Ga2PdRhLa (#129) by r2SCAN meta-GGA -> a-axis lattice constant 4.367 Å, unit-cell edge length c 10.05 Å
NiAu4Cu2 (I4/mmm) by vdW-DF-cx -> near-Fermi-level density of states (DOS, window half-width ≈ 0.4 eV) 0.488 states/eV per atom
SnRuLa, (001) slab, about 10 Å thick (on the ordered crystal's own axes), with Lu for the outermost La by HSEsol -> WF 3.34 eV
YScRuAg (P4mm) by r2SCAN meta-GGA (remark: doubtful) -> avg. Fermi velocity vF 4.714 10⁵ m/s